Simulation summary

compound & functional & remark & activation barrier relative to the adsorbed reactant [eV] \\
\hline
dissociation of Mo(N(CH$_3$)$_2$)(NH)* into Mo(NH)* and N(CH$_3$)$_2$* on Mo/N-terminated β-Mo$_2$N(001) & optB88-vdW//rev-vdW-DF2 & the same calculation in rev-vdW-DF2 missed its lab check & 1.68 \\